DFT results

Task: estimate the r2SCAN meta-GGA result for an In atom (bonded to 5 O; to 6 O without the defect; 3.05 Å from the defect) at interstitial H (charge +1; as a hydroxyl; nearest metals Ga at 2.4 Å, Ga at 2.5 Å, In at 3.0 Å, Ga at 3.2 Å and Ga at 3.3 Å) in amorphous indium gallium oxide with an atomic In:Ga ratio of 1:2 (remark: such values missed their lab check, which had only other elements; a learned potential made the glass; includes a lasting rearrangement of the glass).
Answer: C_Q(¹¹⁵In) 250 MHz and quadrupolar asymmetry parameter ηQ 0.57

Task: estimate the LAK on r2SCAN geometries result for an In atom (bonded to 5 O; 3.94 Å from the defect) at an O vacancy holding one H (charge -1; as H on metal; the missing O was bonded to 2 In, 1 Ga and 1 Zn; nearest metals Ga at 1.6 Å, In at 2.1 Å, In at 2.2 Å, Zn at 2.9 Å and Zn at 3.0 Å) in amorphous mixed oxide of indium, gallium and zinc in the atomic proportions 3:2:1 (remark: such values missed their lab check, which had only other elements; a learned potential made the glass; it may ionize in a larger cell; metals trap two of the electrons, and in HSE06 such forms are almost never as stable as charge +1).
Answer: C_Q(¹¹⁵In) 194 MHz

Task: estimate the r2SCAN meta-GGA result for an In atom (bonded to 6 O; 3.50 Å from the defect) at an O vacancy (charge +2; the missing O was bonded to 3 In; nearest metals In at 2.4 Å, In at 2.5 Å, Zn at 2.8 Å, In at 3.2 Å and In at 3.4 Å) in amorphous indium zinc oxide with an atomic In:Zn ratio of 2:1 (remark: such values missed their lab check, which had only other elements; a learned potential made the glass).
Answer: C_Q(¹¹⁵In) -283 MHz and quadrupolar asymmetry parameter ηQ 0.31

Task: estimate the r2SCAN meta-GGA result for an In atom (bonded to 5 O; 3.52 Å from the defect) at an O vacancy holding one H (charge -1; as H on metal; the missing O was bonded to 4 In; nearest metals In at 2.0 Å, In at 2.1 Å, In at 2.3 Å, In at 2.4 Å and In at 3.8 Å) in amorphous In-Ga oxide (In:Ga = 1:1) (remark: such values missed their lab check, which had only other elements; a learned potential made the glass; it may ionize in a larger cell; metals trap two of the electrons, and in HSE06 such forms are almost never as stable as charge +1).
Answer: C_Q(¹¹⁵In) 160 MHz and quadrupolar asymmetry parameter ηQ 0.83

Task: estimate the r2SCAN with semicore states result for an In atom (bonded to 6 O at 2.08 to 2.31 Å) in amorphous indium zinc oxide with an atomic In:Zn ratio of 1:2 (pristine structure from quench run 6) (remark: such values missed their lab check, which had only other elements; a learned potential made the glass).
Answer: C_Q(¹¹⁵In) 198 MHz

Task: estimate the LAK on r2SCAN geometries result for an In atom (with a share of the trapped electrons; neighbours O at 2.20, 2.22, 2.30, 2.41 and 2.42 Å; nearest metal In at 2.84 Å; 1.85 Å from the defect) at an O vacancy with one H 2.1 Å away (charge -1; as H on metal; the missing O was bonded to 3 In; the metals nearest to the vacant site are In at 1.6 Å, In at 1.8 Å, In at 2.1 Å, In at 3.6 Å and In at 3.8 Å) in glassy In2O3 (remark: such values missed their lab check, which had only other elements; a learned potential made the glass; it may ionize in a larger cell; metals trap two of the electrons, and in HSE06 such forms are almost never as stable as charge +1).
Answer: C_Q(¹¹⁵In) -312 MHz and quadrupolar asymmetry parameter ηQ 0.37

Task: estimate the r2SCAN with semicore states result for an In atom (bonded to 6 O at 2.18 to 2.36 Å) in amorphous indium gallium oxide with an atomic In:Ga ratio of 3:1 (pristine structure from quench run 8) (remark: such values missed their lab check, which had only other elements; a learned potential made the glass).
Answer: C_Q(¹¹⁵In) -142 MHz

Task: estimate the LAK on r2SCAN geometries result for an In atom (bonded to 5 O at 2.09 to 2.33 Å) in amorphous In-Ga oxide (In:Ga = 2:1) (defect-free, quenched sample 4) (remark: such values missed their lab check, which had only other elements; a learned potential made the glass).
Answer: C_Q(¹¹⁵In) 386 MHz

Q: What does LAK on r2SCAN geometries give for an In atom (bonded to 6 O; 3.61 Å from the defect) at interstitial H (charge -1; as H on metal; nearest metals Zn at 1.6 Å, Zn at 1.7 Å, In at 3.3 Å, Zn at 3.5 Å and In at 3.6 Å) in amorphous indium zinc oxide with an atomic In:Zn ratio of 1:1 (remark: such values missed their lab check, which had only other elements; a learned potential made the glass; usually not the lowest form at this charge)?
A: The C_Q(¹¹⁵In) is -177 MHz.

Q: What does LAK on r2SCAN geometries give for an In atom (bonded to 5 O; 3.65 Å from the defect) at an O vacancy (charge +2; the missing O was bonded to 1 In and 4 Zn; nearest metals Zn at 2.0 Å, Zn at 2.1 Å, Zn at 2.3 Å, In at 2.4 Å and Zn at 3.0 Å) in amorphous indium zinc oxide with an atomic In:Zn ratio of 1:3 (remark: such values missed their lab check, which had only other elements; a learned potential made the glass; includes a lasting rearrangement of the glass; the sign means little, as η is near 1)?
A: The C_Q(¹¹⁵In) is 126 MHz.

Task: estimate the LAK on r2SCAN geometries result for an In atom (bonded to 5 O; 3.17 Å from the defect) at an O vacancy holding one H (charge -1; as H on metal; the missing O was bonded to 2 In, 1 Ga and 1 Zn; nearest metals Zn at 2.0 Å, Ga at 2.1 Å, In at 2.3 Å, In at 2.5 Å and In at 3.2 Å) in amorphous In-Ga-Zn oxide (In:Ga:Zn = 3:1:1) (remark: such values missed their lab check, which had only other elements; a learned potential made the glass; it may ionize in a larger cell; metals trap two of the electrons, and in HSE06 such forms are almost never as stable as charge +1).
Answer: C_Q(¹¹⁵In) 264 MHz

Q: What does r2SCAN meta-GGA give for an In atom (bonded to 5 O; 2.95 Å from the defect) at an O vacancy holding one H (charge -1; as H on metal; the missing O was bonded to 3 In and 1 Zn; nearest metals In at 2.1 Å, Zn at 2.3 Å, In at 2.4 Å, In at 2.4 Å and In at 3.1 Å) in amorphous mixed oxide of indium, gallium and zinc in the atomic proportions 1:3:6 (remark: such values missed their lab check, which had only other elements; a learned potential made the glass; it may ionize in a larger cell; metals trap two of the electrons, and in HSE06 such forms are almost never as stable as charge +1)?
A: The C_Q(¹¹⁵In) is 156 MHz and the quadrupolar asymmetry parameter ηQ is 0.86.

Task: estimate the r2SCAN meta-GGA result for an In atom (bonded to 5 O; to 6 O without the defect; 2.52 Å from the defect) at an O vacancy holding one H (charge +1; as H on metal; the missing O was bonded to 1 In and 2 Ga; nearest metals Ga at 2.1 Å, In at 2.5 Å, Ga at 2.6 Å, Ga at 3.2 Å and Ga at 3.4 Å) in amorphous mixed oxide of indium, gallium and zinc in the atomic proportions 1:4:1 (remark: such values missed their lab check, which had only other elements; a learned potential made the glass).
Answer: C_Q(¹¹⁵In) 280 MHz and quadrupolar asymmetry parameter ηQ 0.66

Task: estimate the r2SCAN with semicore states result for an In atom (bonded to 5 O at 2.02 to 2.26 Å) in amorphous indium zinc oxide with an atomic In:Zn ratio of 1:5 (pristine structure from quench run 6) (remark: such values missed their lab check, which had only other elements; a learned potential made the glass).
Answer: C_Q(¹¹⁵In) -307 MHz

Task: estimate the HSE06 on r2SCAN geometries result for an In atom (bonded to 4 O; to 5 O without the defect; 2.23 Å from the defect) at an O vacancy (charge 0; the missing O was bonded to 2 In and 1 Ga; nearest metals Zn at 1.5 Å, Ga at 1.8 Å, In at 2.2 Å, In at 2.4 Å and In at 3.7 Å) in amorphous mixed oxide of indium, gallium and zinc in the atomic proportions 1:2:1 (remark: such values missed their lab check, which had only other elements; a learned potential made the glass).
Answer: C_Q(¹¹⁵In) -271 MHz

Task: estimate the r2SCAN meta-GGA result for an In atom (neighbours O at 2.06, 2.07, 2.24, 2.25 and 2.42 Å; H at 1.95 Å; nearest metal In at 3.12 Å; 1.95 Å from the defect) at an O vacancy holding two H (charge +2; as one H on metal and a hydroxyl; the missing O was bonded to 2 In and 2 Zn; nearest metals In at 2.1 Å, In at 2.2 Å, Zn at 2.6 Å, Zn at 3.1 Å and Zn at 3.2 Å) in amorphous mixed oxide of indium, gallium and zinc in the atomic proportions 2:1:3 (remark: such values missed their lab check, which had only other elements; a learned potential made the glass).
Answer: C_Q(¹¹⁵In) 277 MHz and quadrupolar asymmetry parameter ηQ 0.26

Task: estimate the LAK on r2SCAN geometries result for an In atom (bonded to 6 O at 2.10 to 2.42 Å) in amorphous indium zinc oxide with an atomic In:Zn ratio of 5:1 (pristine structure from quench run 3) (remark: such values missed their lab check, which had only other elements; a learned potential made the glass; the sign means little, as η is near 1).
Answer: C_Q(¹¹⁵In) 106 MHz

Q: What does r2SCAN meta-GGA give for an In atom (bonded to 5 O; to 6 O without the defect; 2.24 Å from the defect) at an O vacancy holding two H (charge +2; as one H on metal and a hydroxyl; the missing O was bonded to 1 In and 2 Ga; nearest metals Ga at 1.8 Å, In at 2.2 Å, Ga at 2.5 Å, Ga at 3.4 Å and Ga at 3.8 Å) in amorphous mixed oxide of indium, gallium and zinc in the atomic proportions 2:3:1 (remark: such values missed their lab check, which had only other elements; a learned potential made the glass)?
A: The C_Q(¹¹⁵In) is 146 MHz and the quadrupolar asymmetry parameter ηQ is 0.17.

Task: estimate the LAK on r2SCAN geometries result for an In atom (bonded to 5 O; 3.70 Å from the defect) at an O vacancy holding one H (charge -1; as H on metal; the missing O was bonded to 4 In; nearest metals In at 2.0 Å, In at 2.0 Å, In at 2.5 Å, In at 2.5 Å and Zn at 3.4 Å) in amorphous In-Ga-Zn oxide (In:Ga:Zn = 10:1:1) (remark: such values missed their lab check, which had only other elements; a learned potential made the glass; it may ionize in a larger cell; metals trap two of the electrons, and in HSE06 such forms are almost never as stable as charge +1).
Answer: C_Q(¹¹⁵In) 146 MHz

Q: What does r2SCAN with semicore states give for an In atom (bonded to 5 O at 2.05 to 2.40 Å) in amorphous mixed oxide of indium, gallium and zinc in the atomic proportions 5:1:6 (pristine structure from quench run 7) (remark: such values missed their lab check, which had only other elements; a learned potential made the glass)?
A: The C_Q(¹¹⁵In) is -179 MHz.

Q: What does HSE06 on r2SCAN geometries give for an In atom (bonded to 6 O; 3.86 Å from the defect) at an O vacancy holding one H (charge -1; as H on metal; the missing O was bonded to 4 In; nearest metals In at 1.9 Å, In at 1.9 Å, In at 2.2 Å, In at 2.7 Å and In at 3.9 Å) in amorphous mixed oxide of indium, gallium and zinc in the atomic proportions 4:1:1 (remark: such values missed their lab check, which had only other elements; a learned potential made the glass; it may ionize in a larger cell; metals trap two of the electrons, and in HSE06 such forms are almost never as stable as charge +1)?
A: The C_Q(¹¹⁵In) is -201 MHz.

Task: estimate the LAK on r2SCAN geometries result for an In atom (bonded to 6 O at 2.05 to 2.55 Å) in amorphous indium gallium oxide with an atomic In:Ga ratio of 1:5 (pristine structure from quench run 3) (remark: such values missed their lab check, which had only other elements; a learned potential made the glass).
Answer: C_Q(¹¹⁵In) 250 MHz